First-principles data

Task: estimate the r2SCAN+rVV10 result for TiCl4 adsorbed on a full inhibitor layer of aniline (bound by aniline → C6H6N* + ½ H2; 1.9 per nm²), less one molecule per cell, on bare Ru(0001) (1.57 nm² cell).
Answer: minimum Cl(molecule)–Ru(surface) distance 2.43 angstrom, minimum Ti(molecule)–Ru(surface) distance 2.29 angstrom, vertical position of the precursor's Ti atom relative to the topmost non-hydrogen atom of the unperturbed layer, positive above 0.0 angstrom and net QTAIM (Bader) charge of the adsorbed species -0.76 e